Simulation summary

When an In atom (with a share of the trapped electrons; neighbours O at 2.12, 2.18 and 2.18 Å; nearest metal Zn at 2.49 Å; 4.74 Å from the defect) at interstitial H (charge -1; as a hydroxyl; nearest metals Zn at 2.4 Å, In at 2.7 Å, In at 2.8 Å, Zn at 2.9 Å and In at 2.9 Å) in underdense amorphous InGaZnO$_{4}$ of density 4.75 g/cm³ is calculated with LAK ΔSCF on r2SCAN geometries (remark: not checked against measurements; a learned potential made the glass; metals trap two of the electrons, and in HSE06 such forms are almost never as stable as charge +1; includes a lasting rearrangement of the glass; without the cell's charged background, about 0.2 eV higher per unit of positive charge), the In 3d binding energy relative to the average for indium in the defect-free film is -0.37 eV.